Simulation summary

| formula | symmetry | case | theory | remark | result |
|---|---|---|---|---|---|
| tetragonal LiLuO₂ | I4₁/amd, no. 141 | biaxially strained by -0.75% in the (110) plane | AM05 | - | harmonic mean of the directional hole effective masses 0.856 m₀; strain energy 0.867 meV/atom; mean in-plane stress (negative in compression) -1.556 GPa |
| orthorhombic PbCd₄Se₅ | Imm2, no. 44 | -4.5% uniaxial strain parallel to [001] | DFT-PBEsol | doubtful | harmonic mean of the directional hole effective masses 4.044 m₀ |
| hexagonal Mg₄AlGaO₇ | P6₃/mmc, no. 194 | - | DFT-r2SCAN | - | harmonic mean of the directional hole effective masses 5.835 m₀ |
| monoclinic C₆H₁₂N₂O₄Sn | C2/c, no. 15 | - | DFT-HSE06 | doubtful | harmonic mean of the directional hole effective masses 4.659 m₀ |
| SiSn | I-4 | - | AM05 | - | harmonic mean of the directional hole effective masses 0.097 m₀ |
| rhombohedral KNbO₃ | - | biaxially strained by -1.5% in the (112̄0) plane | r2SCAN+D3(BJ) | doubtful | harmonic mean of the directional hole effective masses 1.523 m₀ |
| monoclinic GaY₃N₄ | C2/m, no. 12 | - | DFT-PBEsol | - | harmonic mean of the directional hole effective masses 0.468 m₀ |
| trigonal ScCsTe₂O₈ | P3̄m1, no. 164 | - | GAM | doubtful | harmonic mean of the directional hole effective masses 3.468 m₀ |
| monoclinic BaIn₂O₄ | P2₁/m, no. 11 | - | DFT-PBEsol | - | harmonic mean of the directional hole effective masses 1.412 m₀ |
| rhombohedral ordered In₀.₆Al₀.₄P | R3m, no. 160 | - | DFT-r2SCAN | - | harmonic mean of the directional hole effective masses 0.275 m₀; median energy of optical transitions 4.763 eV |
| hexagonal CsMnBr₃ | P6₃/mmc, no. 194 | biaxially strained by -1% in the (0001) plane | DFT-PBEsol | not the ground state; doubtful | harmonic mean of the directional hole effective masses 1.049 m₀ |
| Zr2SnS6 | P-3m1 | -3.6% biaxial strain in the (0001) plane, other dimensions held | rev-vdW-DF2 | - | harmonic mean of the directional hole effective masses 0.361 m₀; strain energy 32.41 meV/atom; mean in-plane stress (negative in compression) -6.743 GPa |